Computed values

When Ti2Fe2Ir2ZnSi [P4mm] is calculated with r2SCAN, harmonic, the RMS displacement of Zn along one axis at 298 K (r2SCAN) is 0.061 Å.
When Mg2Zr3N5 [I4/mmm] is calculated with r2SCAN+rVV10, the K0 is 228 GPa.
When CsCl-type ZnZr is calculated with r2SCAN meta-GGA, the formation energy is -0.32 eV/atom.
We ran r2SCAN+rVV10 on K₄Pt [Cmcm, orthorhombic] and found that its volume is 55.4 Å³/atom.
When CdCs₂GeSe₄ [I4̄2m, tetragonal] is calculated with r2SCAN+rVV10, the formation energy is -0.97 eV/atom.
We ran rev-vdW-DF2 on tetragonal C₂Y [I4/mmm, tetragonal] and found that its net spin moment is 0.00 μ_B/atom.
We ran r2SCAN+U on Cu₃GeNa₆O₁₂Ti₂ [Pc, monoclinic] (remark: without LO-TO splitting) and found that its highest-frequency Γ mode without LO–TO splitting is 810 cm^-1.
When Al₃Ga₃O₈ [Cm, monoclinic] is calculated with HSE06 hybrid DFT, the calculated lowest direct bandgap is 3.41 eV.
We ran r2SCANh on Ag₂GeTe₃ [Cmc2₁, orthorhombic] and found that its calculated bandgap energy is 0.75 eV. In the lab, Ag2GeTe3 (phase not stated) shows a band gap of 0.25 eV (thermal gap, transport).
We ran r2SCAN meta-GGA on a (0 0 1) slab of B₂C₂Y [I4/mcm, tetragonal] and found that its surface energy γ is 1.71 J m⁻².
We ran r2SCAN meta-GGA on Chevrel phase CaMo₆S₈ and found that its mass density is 5.17 g cm⁻³, its E_compound − E_competing phases is -17 meV/atom, its atomization energy per atom is 5.00 eV/atom and its Fermi-level density of states is 0.68 per eV per atom.
When Cu₄Pt [I4/m, tetragonal] is calculated with r2SCAN, from the Fermi surface, the mean free-carrier plasma frequency ωpl is 6.68 eV.
When N₃NbTi₄ [P6₃/mmc, hexagonal] is calculated with r2SCAN meta-GGA, the volume is 11.7 Å³/atom.
We ran r2SCAN meta-GGA on Bi6TeO12 [P-1] and found that its formation energy is -1.28 eV/atom.
We ran r2SCAN meta-GGA on Fe6Co [R-3m] and found that its volume is 11.5 Å³/atom.
When a (1 1 0) slab of CNTa₂ [P4/mmm, tetragonal] is calculated with r2SCAN meta-GGA, the surface energy γ is 1.38 J m⁻².
When AlMn₃V₄ [R3m, rhombohedral] is calculated with r2SCAN meta-GGA, the net spin moment is 0.44 μ_B/atom.
When Al₂GeO₉Ti₂ [C2/c, monoclinic] is calculated with DD-RSH-CAM with spin-orbit coupling, the calculated DD-RSH-CAM Eg(min. direct) − Eg(fundamental) is 0.01 eV.
We ran Boltzmann equation in r2SCAN on CsF₄O₂RbW [Ama2, orthorhombic] (temperature: 300) and found that its r2SCAN Boltzmann-equation mean phonon linewidth relative to frequency at room temperature is 8.30 %.
When BaZn2Ga2N4 [P42/m] is calculated with r2SCAN meta-GGA, the formation energy is -0.49 eV/atom.
We ran r2SCAN meta-GGA on MgZnSi2N4 [P21] and found that its K0 is 200 GPa.
We ran r2SCAN+D4 on Sb5Te4 [P-3m1] and found that its net spin moment is 0.00 μ_B/atom.
We ran r2SCAN meta-GGA on K₃PSr₂ [P3̄m1, trigonal] (remark: the magnetic order is undecided) and found that its net spin moment is 0.07 μ_B/atom.
We ran r2SCAN meta-GGA on BiFO [Pnma, orthorhombic] and found that its mass density is 8.34 g cm⁻³ and its atomization energy per atom is 3.87 eV/atom. When BiFO (zavaritskite, P4/nmm) is measured, the density is 9 g/cm³ (synthetic).
When O₄SbTa [P2₁/c, monoclinic] is calculated with r2SCAN with the gap of HSE06, with independent particles, the optical constant k of the film at 365 nm is 0.00 and the film RI at 365 nm is 2.33.
When BaNi₃O₆ [C2/m, monoclinic] is calculated with r2SCAN meta-GGA, the K0 is 110 GPa.
When Ti2Po3O10 [P-1] is calculated with HSE06 hybrid DFT, the calculated lowest direct bandgap is 3.40 eV, the calculated E_gap with SO coupling is 2.57 eV, the mass density is 7.47 g cm⁻³ and the E_compound − E_competing phases is 12 meV/atom.
When As₄Si₃ [I4̄2m, tetragonal] is calculated with r2SCAN+rVV10, the net spin moment is 0.00 μ_B/atom.
We ran HSE06 hybrid DFT on Li₃Lu₄Na₃O₉ [Cm, monoclinic] and found that its formation energy is -2.71 eV/atom.
We ran r2SCAN+rVV10 on BiTa₃ [Pm3̄n, cubic] and found that its mass density is 16.51 g cm⁻³, its E_compound − E_competing phases is 182 meV/atom, its atomization energy per atom is 6.65 eV/atom and its Fermi-level density of states is 0.30 per eV per atom.
When CoZn [P4/mmm, tetragonal] is calculated with r2SCAN meta-GGA (remark: the magnetic order is undecided), the maximum on-site magnetic moment is 1.49 μ_B, the Js is 0.67 T and the absolute spin polarisation at the Fermi level is 1 %.
We ran r2SCAN meta-GGA on O₁₃Pb₄Sn₂Ta₂ [C222₁, orthorhombic] and found that its shear modulus μ is 75 GPa and its Young's modulus (Y) is 187 GPa.